Simulation summary

VMn3Ir4 (No. 47)
functional: r²SCAN
mean atomic volume: 13.7 A^3/atom

TiWMn2 (P4/mmm)
functional: r²SCAN
interband contribution to ε_2 at 3 eV: 29
interband contribution to ε_2 at 5 eV: 16

Sc4Cu3Zn (No. 47)
functional: r²SCAN
reflectance at 450 nm: 36 %
reflectance at 550 nm: 38 %
reflectance at 633 nm: 43 %
reflectance at 650 nm: 45 %

Ba3Zn3Ga2 (No. 63)
functional: r²SCAN
perceptual lightness L*: 73
CIELAB a* (+ red, − green): -3
color parameter b*: 0.00
C* value in CIELAB color space: 3